First-principles data

trinickel boride (Pnma) by a learned potential, quasi-harmonic to first order, on a structure that the potential relaxed and DFT didn't → α_c (300 K, MLIP) 8.9 ppm/K